Simulation summary

Compound	Symmetry	Case	Method	Result	experiment
Sc₂Si₃(111) slab	Cmcm	-	r2SCAN meta-GGA	specific surface energy 0.93 J m⁻²	-
La2MgSiO6	R-3	element: O, temperature: 1200, vacancies: 4	PET-MAD corrected by r2SCAN+U, by classical dynamics	base-10 logarithm of the oxygen tracer diffusivity D* (or its upper bound) at 1200 K and 4% vacancies on the O sublattice, by MD using a DFT-corrected machine-learning potential -6.80 cm²/s; log10 partial ionic conductivity of oxygen at 1200 K with 4% of O sites unoccupied (DFT-corrected force-field MD, value or upper bound) -1.34 S/cm; activation energy for O diffusion with 4% O vacancies from MD with a DFT-corrected potential 0.75 eV	-
Nb₂O₅	P2₁/c	-	HSE06 hybrid DFT	calculated E_gap 3.29 eV	Nb2O5 (phase not stated): band gap 3.49 eV (approximate)
Au2SiS3	P-1	-	r2SCAN+rVV10	shear modulus μ 12 GPa; modulus of elasticity 31 GPa	-